Simulation summary

When PbSnSSe [R3m, #160] is calculated with rev-vdW-DF2, the cell volume per atom is 34 A^3/atom. When SbCoS3 [P4mm, #99] (at 5 GPa) is calculated with PBEsol, the unit-cell edge length a is 4.128 angstrom, the length of lattice vector c is 5.103 angstrom, the mass density is 5.288 g cm⁻³, the average nearest-neighbor distance is 2.241 angstrom, the shortest Sb–neighbor distance in the first coordination shell is 2.660 angstrom and the maximum first-shell bond length around antimony is 2.660 angstrom. We ran SevenNet-0+D3(BJ) (machine-learned potential) on spinel cobalt gallate (ε = +2% along [110], all other strain components zero) and found that its energy difference ΔE with respect to the unstrained lattice is 3.369 meV atom⁻¹ and its stress along the uniaxial loading direction (positive for tension) is 4.999 GPa. We ran HSE06@PBE on Y3GaN4 [P3m1, #156] (at 8 GPa) and found that its theoretical minimum direct band gap is 1.711 eV. When Ag2Cu3InSn2 [Pm] is calculated with PBE, the cell volume per atom is 19 A^3/atom. We ran PBE on Hf3Ta2Se8Te2 [P3m1] (at 1 GPa) and found that its density of states within about 0.4 eV of the Fermi energy is 0.370 states/eV per atom. When SrSn2 [P6/mmm, #191] (same cell size and shape as SrGa2) is calculated with LDA (remark: doubtful), the mean Fermi velocity ⟨v_F⟩ is 6.212 10⁵ m/s. We ran rSCAN on VTaC2 [R-3m] and found that its cell volume per atom is 10 A^3/atom. We ran PBEsol on BaCd2S3 [Cmmm, #65] (at 4 GPa) and found that its density of states within about 0.2 eV of the Fermi energy is 0.130 states/eV per atom. When Li3Ru3PdO8 [R-3m, #166] (same cell size and shape as Li3Fe3PdO8) is calculated with PBEsol, the net spin moment is 0.2 μB per atom. When O3-NaScO2 [R-3m] is calculated with PBE, the theoretical band gap is 4.0 eV. We ran MACE-MPA-0 (machine-learned potential) on ScPb2AsO6 [P4/mmm] and found that its cell volume per atom is 13 A^3/atom. We ran HSE06@PBE on ZrWO5 [I4mm, #107] (at 20 GPa) and found that its theoretical minimum direct band gap is 3.380 eV. When Ti2CrCN2 [P-3m1] is calculated with r²SCAN+rVV10, the density of states within about 0.2 eV of the Fermi energy is 0.253 states/eV per atom, the spin polarisation near the Fermi level is -12.10 % and the maximum local spin moment is 2.606 Bohr magnetons. When NaTl-type lithium aluminide (biaxial ε_∥ = +1%, (111) plane) is calculated with r2SCAN, the cell volume per atom is 16 A^3/atom. We ran LDA on BaCaHfTiO6 [I-4] and found that its harmonic mean of the directional hole effective masses is 1.201 m₀.